We ran PET-MAD-S 1.6 (machine-learned potential) on I5KNa4 (space group R-3m) (remark: without LO-TO splitting) and found that its highest phonon wavenumber at q = 0 (without LO–TO splitting) is 170 cm-1.

When AlBaPd2 (space group Pmmn) is calculated with PBEsol, the formation energy per atom is -0.71 eV atom⁻¹.

We ran HSE06 on Fr2MnI4Cl2 (space group I4/mmm) (remark: doubtful: the cell and its end members may not have kept one structure) and found that its enthalpy of mixing ΔH_mix from the Fm-3m end members Fr2MnCl6 and Fr2MnI6 is 7.794 meV/atom.

We ran HSE06 on Mo5Ta (space group Cmmm) (remark: without LO-TO splitting) and found that its highest phonon wavenumber at q = 0 (without LO–TO splitting) is 287 cm-1.

When LaPtScSi2 (space group I-4m2) is calculated with PBEsol, the lowest q = 0 optical phonon frequency ν_opt (minus sign if imaginary) is 101.1 cm-1, the phonon-induced electrical resistivity parallel to the basal plane at room temperature is 32.20 uOhm cm, the ρc (phonon-limited, 300 K) is 36.61 uOhm cm, the λep is 0.160 and the mean free path le of conduction electrons at room temperature is 12.11 nm.

When CrS (chromium(II) sulfide) (space group P6_3/mmc) is calculated with HSE06 (remark: not the ground state), the lowest q = 0 optical phonon frequency ν_opt (minus sign if imaginary) is -804.8 cm-1.

When AgIn3P2Te2 (space group P-4m2) is calculated with LDA (remark: without LO-TO splitting), the highest phonon wavenumber at q = 0 (without LO–TO splitting) is 305 cm-1.

When CdMgS3Sn (space group P3m1) (keeping the MgPbSnS3 lattice) is calculated with EV93, the calculated bandgap is 1.12 eV.

We ran PBEsol on B2Ru2Tb (space group I4/mmm) (-0.5% axial strain in the [110] direction) and found that its average strain perpendicular to the loading direction is 0.050 %.

We ran HSE06 on AlBN2 (space group P-4m2) (-0.75% biaxial strain in the (110) plane) and found that its calculated bandgap is 4.38 eV.

We ran PBEsol on In4GaPAs4 (space group Imm2) and found that its bulk modulus is 60 GPa.

We ran PET-MAD-S 1.6 (machine-learned potential) on Cd2Hg2S2SeTe (space group Pm) and found that its cell volume per atom is 28.8 Å3/atom.

We ran r²SCAN on Au4CaSrY2Zn4 (space group C2/m) (+1.2% equibiaxial strain in (001)) and found that its E_strained − E_unstrained is 1.959 meV/atom and its average in-plane stress (tensile positive) is 1.194 GPa.

We ran PBEsol on Ca2V2O7 (calcium pyrovanadate) (space group C2/m) (remark: doubtful) and found that its directional harmonic mean hole mass ⟨1/mh*⟩⁻¹ is 3.832 mₑ.

We ran PET-OMAD-S+D3(BJ) (machine-learned potential) on Cl3Sn (space group R-3) and found that its formation energy per atom is -0.95 eV atom⁻¹.

When CLiLuO6Si (space group R3) is calculated with SevenNet-0 (machine-learned potential), the formation energy per atom is -2.42 eV atom⁻¹.

When Mg2S3Se (space group Pm) is calculated with r²SCAN (remark: doubtful), the directional harmonic mean hole mass ⟨1/mh*⟩⁻¹ is 0.651 mₑ.

When Sc6TeSe12 (space group R-3) is calculated with r²SCAN, the cell volume per atom is 24.5 Å3/atom.

We ran SCAN on As2Au3CsRb2 (space group R-3m) and found that its formation energy per atom is -0.66 eV atom⁻¹.

We ran r2SCAN+rVV10 on Ca3Fe2PbO9 (space group P-3m1) and found that its density of states within about 0.4 eV of the Fermi energy is 0.103 states/eV per atom, its spin polarization near the Fermi level is 28.00 % and its maximum local spin moment is 2.568 μ_B.

We ran OFR2 on MnB2 (space group P63/mmc) (on the lattice of WB2) and found that its net magnetic moment μ is 0.83 μ_B/atom. Experimentally, unstrained MnB2 (AlB2 type, P6/mmm) has a saturation moment per atom of 0.0833 μB (bulk magnetic measurements).

We ran HSE06 on AsGaInSb (space group P-4m2) and found that its cell volume per atom is 28.7 Å3/atom.

When NiRu3 (space group P-6m2) is calculated with TM (remark: doubtful: it includes the strain energy of another functional's geometry), the formation energy per atom is 0.08 eV atom⁻¹.

We ran PBEsol on Ca3F2Ge (space group Cmcm) and found that its lowest q = 0 optical phonon frequency ν_opt (minus sign if imaginary) is 60.61 cm-1.

When CdInGaTe4 (space group I-4) is calculated with PBEsol, the elastic tensor component C13 is 21.64 GPa, the elastic tensor component C33 is 42.30 GPa, the elastic tensor component C44 is 21.51 GPa, the Voigt-Reuss-Hill Poisson ratio ν_VRH is 0.262, the isotropic aggregate VP is 2.945 km s⁻¹ and the transverse acoustic velocity vT in polycrystalline form is 1.674 km s⁻¹.

When Au2BiGe2Sb (space group Pm) (-0.5% axial strain in the [001] direction) is calculated with PBEsol, the lowest q = 0 optical phonon frequency ν_opt (minus sign if imaginary) is 38.12 cm-1.

When BrCsF2 (space group R-3m) (-0.75% equibiaxial strain in (0001)) is calculated with PBEsol, the calculated bandgap is 3.07 eV.

We ran LDA on AlIn3Se6 (space group Cm) (remark: doubtful: the gap is so narrow that the bands may be inverted) and found that its directional harmonic mean hole mass ⟨1/mh*⟩⁻¹ is 0.820 mₑ.

We ran LDA on Cd5S2Te3 (space group I-4m2) and found that its effective mass of electrons is 0.06 mₑ.

When Ga2InRh (space group I-4m2) is calculated with HISS, the cell volume per atom is 16.2 Å3/atom.

We ran PBEsol on Rh3Zn2In (space group P4/mmm) (remark: without LO-TO splitting) and found that its highest phonon wavenumber at q = 0 (without LO–TO splitting) is 223 cm-1.

We ran SCAN+rVV10 on half-Heusler GeIrTa (-1% equibiaxial strain in (110)) and found that its cell volume per atom is 17.1 Å3/atom.